AlCu$_2$InS$_4$ (#121) by PBEsol => min. optical phonon freq. at Γ (imag. as negative) 70.59 cm-1, average κ$_L$ at room temperature 9.107 W/m-K, κ$_{lat}$ ⊥ c at room temperature 9.345 W/m-K, mean phonon thermal conductivity κ$_{ph}$ at room temperature, excluding phonon-isotope scattering 9.179 W/m-K
Hg$_3$MgS$_2$Te$_2$ (#38) by HISS => theoretical minimum direct energy gap 0.860 eV